First-principles data

r2SCAN, of the electrons alone, at long wavelengths run on Na₂SnGeI₃Br₃ [P2₁/m] finished: linear birefringence = 0.295, real part of the refractive index = 2.108
r2SCAN, of the electrons alone, at long wavelengths run on VO2F [Cc] finished: linear birefringence = 0.535, real part of the refractive index = 2.214
r2SCANh, of the electrons alone, at long wavelengths run on α-Bi₂O₃ [P2₁/c] finished: linear birefringence = 0.152, real part of the refractive index = 2.347 [measured: refractive index = 2.45 (at 589 nm)]
r2SCAN, of the electrons alone, at long wavelengths run on BOF [Pbca] finished: linear birefringence = 0.092, real part of the refractive index = 1.474
r2SCAN, of the electrons alone, at long wavelengths run on MoTeO₆ [R3̄] finished: linear birefringence = 0.072, real part of the refractive index = 2.512
r2SCANh, of the electrons alone, at long wavelengths run on chalcopyrite ZnSiAs₂ finished: linear birefringence = 0.023, real part of the refractive index = 3.195 [measured: refractive index = 3.19 (chalcopyrite, at 10600 nm)]
HSE06, of the electrons alone, at long wavelengths run on Ti2Po3O10 [P-1] finished: linear birefringence = 0.196, real part of the refractive index = 2.406
r2SCAN0, of the electrons alone, at long wavelengths run on Sr₂Hf₃O₈ [C2/m] finished: linear birefringence = 0.139, real part of the refractive index = 1.803
r2SCAN, of the electrons alone, at long wavelengths run on SrMgCd₂O₄ [Pmn2₁] finished: linear birefringence = 0.049, real part of the refractive index = 1.959
r2SCAN, of the electrons alone, at long wavelengths run on SrTa₂O₆ [P3̄1m] finished: linear birefringence = 0.299, real part of the refractive index = 1.941
HSE06, of the electrons alone, at long wavelengths run on SrZn₂TiTaN₅ [Cc] finished: linear birefringence = 0.093, real part of the refractive index = 2.319
HSE06, on the structure from r2SCAN+U, of the electrons alone, at long wavelengths run on NiTa₂O₆ [P321] finished: linear birefringence = 0.042, real part of the refractive index = 2.209
r2SCANh, of the electrons alone, at long wavelengths run on CaPbTi2O6 [Pmn21] finished: linear birefringence = 0.063, real part of the refractive index = 2.427
r2SCAN, of the electrons alone, at long wavelengths run on K₂LiTaSe₂S₂ [Fmm2] finished: linear birefringence = 0.118, real part of the refractive index = 2.092
r2SCAN, of the electrons alone, at long wavelengths run on SrPo₂O₂(BO₃)₂ [R3̄m] finished: linear birefringence = 0.471, real part of the refractive index = 2.304
r2SCAN, of the electrons alone, at long wavelengths run on Al₆O₃(PO₄)₄ [C2] finished: linear birefringence = 0.009, real part of the refractive index = 1.534
r2SCAN, of the electrons alone, at long wavelengths run on NaLi₂PO₄ [Pmn2₁] finished: linear birefringence = 0.008, real part of the refractive index = 1.544 [measured: NaLi2PO4 (nalipoite, Pnma): refractive index = 1.54 (single crystal, at 589 nm, middle principal value)]
r2SCANh, of the electrons alone, at long wavelengths run on Pb4La4Ti7O24 [P-3] finished: linear birefringence = 0.142, real part of the refractive index = 2.418
HSE06, of the electrons alone, at long wavelengths run on Na4NiPdC12 [P4/mmm] finished: linear birefringence = 0.052, real part of the refractive index = 1.998
r2SCANh, of the electrons alone, at long wavelengths run on Bi₂Ti₂O₇ [Cc] finished: linear birefringence = 0.033, real part of the refractive index = 2.436
r2SCAN, of the electrons alone, at long wavelengths run on Hf₃Ni₃Sb₄ [I4̄3d] finished: linear birefringence = 0.000, real part of the refractive index = 5.306
HSEsol, of the electrons alone, at long wavelengths run on AcAs [Fm3̄m] finished: linear birefringence = 0.000, real part of the refractive index = 3.745
HSEsol, of the electrons alone, at long wavelengths run on CsAgZnTiS₄ [P2] finished: linear birefringence = 0.291, real part of the refractive index = 1.944
r2SCANh, of the electrons alone, at long wavelengths run on HgAsP [Pna21] finished: linear birefringence = 0.020, real part of the refractive index = 3.416
r2SCAN, of the electrons alone, at long wavelengths run on Y₂Sn₃Te₆ [C2/m] finished: linear birefringence = 0.570, real part of the refractive index = 4.688
r2SCAN, of the electrons alone, at long wavelengths run on Sc₂Si₂O₇ [P2₁/c] finished: linear birefringence = 0.061, real part of the refractive index = 1.835 [measured: Sc2Si2O7 (C2/m): refractive index = 1.754 (at 589 nm, least principal value)]
HSE06, of the electrons alone, at long wavelengths run on CaLu2O4 [P2/m] finished: linear birefringence = 0.136, real part of the refractive index = 1.831
r2SCAN, of the electrons alone, at long wavelengths run on MgTi2O5 [C2/c] finished: linear birefringence = 0.214, real part of the refractive index = 2.262 [measured: MgTi2O5 (Cmcm): refractive index = 2.19 (at 589 nm, middle principal value)]
HSE06, of the electrons alone, at long wavelengths run on TaAs₄O₈F [P4mm] finished: linear birefringence = 0.323, real part of the refractive index = 1.770
r2SCANh, of the electrons alone, at long wavelengths run on Zn2I5Cl [Pmma] finished: linear birefringence = 0.171, real part of the refractive index = 1.949
HSE06, of the electrons alone, at long wavelengths run on Ba₃CdTi₄O₁₂ [Im3̄m] finished: linear birefringence = 0.000, real part of the refractive index = 2.358
HSEsol, of the electrons alone, at long wavelengths run on LiThAgAs₂ [P3m1] finished: linear birefringence = 0.215, real part of the refractive index = 3.531